Calculated properties

η-Ti3Cu3O, Cl_O center, 1 in 4
functional: r2SCAN
density of electronic states g(E) within roughly 0.4 eV on either side of the Fermi level: 0.872 states/eV per atom

Cu9ZnGa2 [P4/mmm, no. 123], Zn_Cu^× center (site 1 of 4), 48-atom cell
functional: HSE12s
density of electronic states g(E) within roughly 0.4 eV on either side of the Fermi level: 0.210 states/eV per atom

PtBi2Se [R-3m], neutral Bi vacancy, 28-atom cell
functional: PBEsol
density of electronic states g(E) within roughly 0.4 eV on either side of the Fermi level: 0.460 states/eV per atom

BaTa4O6 [P4/mmm, no. 123], Zr_Ba center, 1 in 4
functional: HSE06
remark: doubtful: a missing or small moment may come from starting with too little spin, or none
density of electronic states g(E) within roughly 0.4 eV on either side of the Fermi level: 0.199 states/eV per atom

Mg5Ag2Zn [Pbam], Ga substituting for Zn, 1 in 4
functional: LDA
density of electronic states g(E) within roughly 0.4 eV on either side of the Fermi level: 0.279 states/eV per atom

Hf3Zr4N7 [R3, no. 146], V_Zr^× center (site 1 of 2), 28-atom cell
functional: HSE06
density of electronic states g(E) within roughly 0.4 eV on either side of the Fermi level: 0.202 states/eV per atom

PrCo2Si2 [I4/mmm, no. 139], V_Co^× center, 25-atom cell
functional: MVS
remark: doubtful: the cells may be in different spin or electronic states, so their differences needn't come from the stated change
density of electronic states g(E) within roughly 0.4 eV on either side of the Fermi level: 0.810 states/eV per atom
spin polarisation near the Fermi level: 19.46 %

Ta2Mo3 [R-3m, no. 166], V_Ta^× center, 35-atom cell
functional: r2SCAN
density of electronic states g(E) within roughly 0.4 eV on either side of the Fermi level: 0.617 states/eV per atom

TaMoN [Cm, no. 8]
functional: HISS
density of electronic states g(E) within roughly 0.4 eV on either side of the Fermi level: 0.446 states/eV per atom

Mn [P6/mmm, no. 191]
functional: WC
density of electronic states g(E) within roughly 0.4 eV on either side of the Fermi level: 1.145 states/eV per atom

Al8Ge [I4/mmm, no. 139], Ge_Al^× center (next to 11 Al and 1 Ge), 27-atom cell
functional: r2SCAN
remark: doubtful
density of electronic states g(E) within roughly 0.4 eV on either side of the Fermi level: 0.405 states/eV per atom

ordered SrMg0.8Zn0.2 [P4/mmm, no. 123], Al_Zn center, 1 in 4
functional: HSE06
density of electronic states g(E) within roughly 0.4 eV on either side of the Fermi level: 0.726 states/eV per atom

Sc3RuGa2Al3 [P31m, no. 157], Sn_Ga center, 1 in 6
functional: HSE06
density of electronic states g(E) within roughly 0.4 eV on either side of the Fermi level: 0.357 states/eV per atom

Ag5Au3O8 [P-1, no. 2]
functional: PBEsol
remark: doubtful: it relaxed to a cell whose proportions differ from the given one's by over 8%
density of electronic states g(E) within roughly 0.4 eV on either side of the Fermi level: 0.333 states/eV per atom
formation energy referenced to the C2/c phases of AuO and AgO: -12.13 meV per atom

AgCuAl6 [Fm-3m, no. 225], Cu_Al^× center, 32-atom cell
functional: HSE06
remark: doubtful
density of electronic states g(E) within roughly 0.4 eV on either side of the Fermi level: 0.313 states/eV per atom

CaMg11Pd [P-1, no. 2], Pd_Mg^× center (next to 2 Ca, 9 Mg and 1 Pd), 26-atom cell
functional: optB88-vdW
density of electronic states g(E) within roughly 0.4 eV on either side of the Fermi level: 0.480 states/eV per atom

YZr5Zn6 [Immm, no. 71], V_Zr^× center (site 1 of 3), 24-atom cell
functional: PBEsol
density of electronic states g(E) within roughly 0.4 eV on either side of the Fermi level: 0.846 states/eV per atom

ZrTiN [Pmmn], P substituting for N, 1 in 8
functional: HSE06
density of electronic states g(E) within roughly 0.4 eV on either side of the Fermi level: 0.475 states/eV per atom

Heusler NbRu2Al, Mo_Nb center, 1 in 8
functional: HSE06
density of electronic states g(E) within roughly 0.4 eV on either side of the Fermi level: 0.160 states/eV per atom

trigonal Cu2Al3 [P-3m1, No. 164], Bi substitutional on Al (11-fold site), 1-in-18 replacement
functional: HSE06
density of electronic states g(E) within roughly 0.4 eV on either side of the Fermi level: 0.238 states/eV per atom

CaPd4Al6 [P-6m2], neutral Pd-on-Al antisite (12-fold site), 33-atom cell
functional: r2SCAN
density of electronic states g(E) within roughly 0.4 eV on either side of the Fermi level: 0.359 states/eV per atom

Ti3MnRh2 [P4/mmm, no. 123], Ti_Mn^× center, 24-atom cell
functional: LDA
density of electronic states g(E) within roughly 0.4 eV on either side of the Fermi level: 0.880 states/eV per atom

CoCuIn3 [P3m1, no. 156]
functional: HSE06
density of electronic states g(E) within roughly 0.4 eV on either side of the Fermi level: 0.310 states/eV per atom

CaLa9Y2 [P4/mmm, no. 123]
functional: r2SCAN
density of electronic states g(E) within roughly 0.4 eV on either side of the Fermi level: 1.472 states/eV per atom